Simulation summary

With r²SCAN ΔSCF on r²SCAN+rVV10 geometries, we obtain for an F atom (in F3S; bonded to S, and to Hf of the surface; F-S 1.86 Å, F-surface Hf 2.26 Å) of reacted SF4 (split into F3S (on Hf and O) and F (on Hf)) on bare (1̄11) surface of monoclinic HfO₂ (surface coverage 0.76 nm⁻²) (remark: its lab check passed, but had no case like this; other products may be lower) a BE(F 1s) relative to E_vac of the surface prior to adsorption (single-line experimental calibration) of 690.67 eV.
Calculations on an F atom (bonded to Si of the surface) of reacted NF3 (split into FN (on Ge and Si), F (on Si) and F (on Ge)) on clean, dimerized Si₀.₅Ge₀.₅(100) with p(2x2) dimer buckling (surface coverage 0.82 nm⁻²) with HSE06 ΔSCF on r²SCAN+rVV10 geometries (remark: one random arrangement of the alloy; other products may be lower) yield a BE(F 1s) relative to E_vac of the surface prior to adsorption (single-line experimental calibration) of 690.21 eV.
Calculations on an F atom (in C4F5; bonded to C, and to Si of the surface) of reacted octafluorocyclobutane (split into C4F5 (on N and Si) and 3 × F (on Si)) on clean (0001) surface of β-Si₃N₄ (surface coverage 0.67 nm⁻²) with r²SCAN ΔSCF on r²SCAN+rVV10 geometries (remark: its lab check passed, but had no case like this; the surface is metastable, as it has a lower form; other products may be lower) yield a BE(F 1s) relative to E_vac of the surface prior to adsorption (single-line experimental calibration) of 693.54 eV.
Calculations on a surface F atom (bonded to B of the adsorbate; 2.7 Å above the adsorbate-free surface's top heavy atom) beside reacted BCl3 (split into BCl2F (with F from the slab, with no bond to the surface) and Cl (on Si)) on Si(111) surface with each outermost Si atom capped by one F atom (surface coverage 0.87 nm⁻²) with HSE06 ΔSCF on r²SCAN+rVV10 geometries (remark: its lab check passed, but had no case like this; an idealized termination; other products may be lower) yield a BE(F 1s) relative to E_vac of the surface prior to adsorption (single-line experimental calibration) of 693.07 eV.
With r²SCAN ΔSCF on r²SCAN+rVV10 geometries, we obtain for an F atom (in HF; bonded to H; accepting 2 H bonds from N, donating an H bond to N) of reacted ClF3 (split into ClF2 (with no bond to the surface) and F (on H)) on (0001) face of AlN with three quarters of its outermost aluminum atoms bound to NH₂ and the remainder to NH₃ (surface coverage 1.00 nm⁻²) (remark: its lab check passed, but had no case like this; the slab has an unscreened polarization field; the slab's own field lowers the top's lines by roughly 0.55 eV against the substrate's; other products may be lower) a BE(F 1s) relative to E_vac of the surface prior to adsorption (single-line experimental calibration) of 687.47 eV.
With r²SCAN ΔSCF on HSE06 geometries, we obtain for an added F atom (bonded to 2 Al at 1.82 to 1.88 Å with an angle of 166°; 2.9 Å into the amorphous Al2O3 from the interface) at an O vacancy with added 2 F (charge 0; 2.3 Å into the amorphous Al2O3 from the interface) in a stack of amorphous Al2O3 on amorphous InGaZnO4 (remark: atoms' shifts narrowly missed their lab check; one small model of the interface) a core-level F 1s binding energy (on a scale that puts the mean O 1s line of the amorphous Al2O3 at 531 eV, calibrated to one measured line of each element) of 686.04 eV.
With HSE06 ΔSCF on r²SCAN+rVV10 geometries, we obtain for an F atom (bonded to Mo; F-Mo 1.82 Å; one of 2 alike) of intact adsorbed MoF6 on clean GaN(101̄0) surface (surface coverage 1.01 nm⁻²) (remark: its lab check passed, but had no case like this; less sure, as electrons probably drifted into a level that the hole pulls down) a BE(F 1s) relative to E_vac of the surface prior to adsorption (single-line experimental calibration) of 690.04 eV.
With RPBE ΔSCF on r²SCAN+rVV10 geometries, we obtain for an F atom (in F5W; bonded to W; F-W 1.83 Å; one of 2 alike) of the adsorbed product of the step WF6 → WF5* + F* on Ru(0001), with a quarter layer of O in hcp hollows (2×2) (coverage 0.99 per nm²) (remark: its lab check passed, but had no case like this; the product may have lower forms) a F 1s core-level binding energy relative to E_F (calibrated against one experimental peak) of 684.90 eV.
Calculations on an added F atom (bonded to 1 Si at 1.63 Å; 0.4 Å into the Si0.75Ge0.25 from the Si0.75Ge0.25/SiO2 interface at the channel's upper face) at an O vacancy with added 2 F (charge 0; 0.2 Å into the Si0.75Ge0.25 from the Si0.75Ge0.25/SiO2 interface at the channel's upper face) in a stack of HfO₂/SiO₂ on Si₀.₇₅Ge₀.₂₅(001) pseudomorphically strained to Si with r²SCAN ΔSCF on HSE06 geometries (remark: atoms' shifts narrowly missed their lab check; one small model of the interface; the alloy is an ordered stand-in) yield a fluorine 1s core-electron binding energy (ref. Si₀.₇₅Ge₀.₂₅ VBM, single-line experimental calibration) of 685.71 eV.
Calculations on an F atom (bonded to S, and to Ni of the surface) of intact adsorbed SF4 on clean (010) face of orthorhombic NiSi (Pnma, shortest axis b) (surface coverage 0.89 nm⁻²) with PBEsol ΔSCF on r²SCAN+rVV10 geometries (remark: its lab check passed, but had no case like this; the thin slab distorts; the surface is metastable, as it has a lower form; at best metastable, as a reacted form is lower) yield a F 1s core-level binding energy relative to E_F (calibrated against one experimental peak) of 683.96 eV.
With RPBE ΔSCF on r²SCAN+rVV10 geometries, we obtain for an F atom (bonded to Nb; F-Nb 1.84 Å) of intact adsorbed NbF5 on bare Cu(111) (coverage 1.14 per nm²) (remark: its lab check passed, but had no case like this; a charge-transfer final state, so the main line may lie higher) a F 1s core-level binding energy relative to E_F (calibrated against one experimental peak) of 685.38 eV.
Calculations on an added F atom (bonded to 1 Si at 1.64 Å; 1.7 Å into the amorphous SiO2 from the interface at the Si face (0001) of 4H-SiC) at a regular C-C bond with added F (charge -1; 0.2 Å into the 4H-SiC from the interface at the Si face (0001) of 4H-SiC) in a stack of SiO2 on the polar faces of 4H-SiC (model 4) with HSE06 ΔSCF (remark: atoms' shifts narrowly missed their lab check; one small model of the interface; the passivant doesn't stay bonded at the defect) yield a F 1s XPS peak position in binding energy (4H-SiC VBM at zero, calibrated to one measured peak) of 682.66 eV.